First-principles data

InB3P3As [No. 8], +1% biaxial strain in the (001) plane; r2SCAN; calculated minimum direct energy gap: 0.463 eV